DFT results

| crystal | space group | functional | result | experimental value |
|---|---|---|---|---|
| CoTi₆N₄ | Cmcm, No. 63 | r2SCAN+rVV10 | mass density 5.62 g/cm^3; energy above the convex hull of competing phases 18 meV per atom; cohesive energy per atom 6.48 eV/atom; DOS(E_F) 0.47 per eV per atom | - |
| C15 HfW₂ | - | r2SCAN+rVV10 | mass density 16.75 g/cm^3; energy above the convex hull of competing phases -157 meV per atom; cohesive energy per atom 7.98 eV/atom; DOS(E_F) 0.36 per eV per atom | density 16.8 g/cm³ (approximate) |
| Ba₃P₁₄ | P2₁/c, No. 14 | r2SCAN | mass density 3.18 g/cm^3; energy above the convex hull of competing phases -19 meV per atom; cohesive energy per atom 3.78 eV/atom | - |
| YBiTe₃ | R3m, No. 160 | r2SCAN+rVV10 | mass density 6.55 g/cm^3; energy above the convex hull of competing phases 26 meV per atom; cohesive energy per atom 3.83 eV/atom | YBiTe3 (Bi2Te2S type, R-3m): density 6.7 g/cm³ (X-ray density) |